DFT results

* rutile titanium dioxide, technetium substitutional on titanium, charge -1, spin 1, about D2h symmetry, nucleus: Ti with 6 O at 1.92 to 1.98 Å, 3.6 Å from the atom with the most spin, mean of 4 alike: r²SCAN on HSE06 geometries (remark: not checked against measurements) nuclear quadrupole coupling constant CQ of ⁴⁷Ti 12.0 MHz
* beta-silicon nitride in P6_3/m, titanium–aluminum defect pair (Ti_{Si}–Al_{Si}), charge 0, spin 1/2, about C1 symmetry, nucleus: Ti with 4 N at 1.83 to 1.89 Å, part of the defect, 4.48 Å from the atom with the most spin: r²SCAN on HSE06 geometries (remark: not checked against measurements) nuclear quadrupole coupling constant CQ of ⁴⁷Ti -22.6 MHz
* 4H-SiC in P63mc, Sc on Si's site next to Ti on Si's site, 4H polytype, charge 0, spin 1/2, on the quasi-cubic site of Si and the quasi-cubic site of Si, about C1 symmetry, nucleus: Ti with 4 C at 1.93 to 2.02 Å, part of the defect, 5.13 Å from the atom with the most spin: DD-PBE0 on HSE06 geometries (remark: not checked against measurements) nuclear quadrupole coupling constant CQ of ⁴⁷Ti -17.5 MHz